Computed values

[PBEsol] Ba2Ge (Pnma), Sn incorporated on the Ge sublattice (Sn_Ge), site fraction 1/8: unit-cell edge length a = 8.390 Å, unit-cell parameter b = 5.372 Å, cell length c = 10.10 Å, average nearest-neighbor distance at the 9-coordinate dopant site = 3.608 Å, relative change in mean atomic volume = 1.591 %
[AM05] Ir, (001) surface plane, thickness t = 11.6 Å: work function φ = 5.55 eV; vs experiment: work function 5.67 eV (fcc, single crystal, (001) face)
[RPBE] Ni2GeSi (Pmc21), (010) surface plane, thickness t = 17.2 Å: work function φ = 3.89 eV
[PBE] GeSiO4 (Cmmm), (010) surface, 12.4 Å film: surface energy per unit area = 0.85 J/m2
[rev-vdW-DF2] 3R-NbS2 (remark: doubtful): density of states N(E) averaged over approximately E_F ± 0.4 eV = 0.695 states/eV per atom
[PET-OMat-S (machine-learned potential)] WTaSe2Te2 (P3m1), Sb incorporated on the Se sublattice (Sb_Se) (next to 3 W), site fraction 1/8 (remark: doubtful: it includes the strain energy of another functional's geometry): substitutional energy = 1.65 eV
[PET-MAD-S 1.6 (machine-learned potential)] ScN (Fm-3m), neutral native N interstitial (N_i), 32-atom host supercell, N-rich regime: E_f = 3.99 eV
[WC] Zn2SSe (Cm), neutral Zn monovacancy (V_Zn) (site 1 of 6), 36-atom supercell: total spin magnetic moment of the cell = 0.000 μB, maximum atom-resolved spin moment = 0.000 μB